First-principles data

[RPBE ΔSCF on r²SCAN+rVV10 geometries] Ru(0001), with a quarter layer of O in hcp hollows (2×2), surface Ru atom (bonded to 9 Ru, and to Br of the adsorbate; 1.2 Å below the adsorbate-free surface's top heavy atom; one of 2 alike) beside intact adsorbed HfBr4, coverage 0.99 per nm² (remark: its lab check passed, but had no case like this; partly dissociated, with a bond stretched by over 18%; a bond of the surface opens): Ru 3d5/2 BE (vs. EF, one-point calibration to experiment) = 279.60 eV, Ru 3d5/2 chemical shift referenced to the substrate's own Ru 3d5/2 line = -0.40 eV